Calculated properties

## orthorhombic ordered Mg0.25Cd0.75Te (Amm2), bismuth at the cadmium position (site 1 of 2), 8.33% Bi
DFT (PBEsol) results
remark: doubtful
cell spin magnetic moment: 0.111 μ_B
maximum local spin moment: 0.035 μ_B

## monoclinic ZnN6 (C2), gold at the zinc position, 25% Au
DFT-LDA results
cell spin magnetic moment: 1 μ_B
maximum local spin moment: 0.364 μ_B